Computed values

compound	symmetry	system	functional	remark	result
SnVS₄	P3̄m1	ε_[11̄00] = +1%, uniaxial	LDA	-	magnetic moment 0.2 μ_B/atom
Pb₄Zn₄CoY₂	Pmm2	-	GGA-PBEsol	doubtful: it includes the strain energy of another functional's geometry	E_form -0.1 eV/atom